First-principles data

SnCu2LaSb in P4/nmm, (110) face, 4.4 Å thick / HSE06 (remark: doubtful: it includes the strain energy of another functional's geometry) / γ_surf: 0.9 J/m^2
hexagonal PdTe, (11-20) face, 8.3 Å thick / PET-OMAD-S (machine-learned potential) / γ_surf: 0.6 J/m^2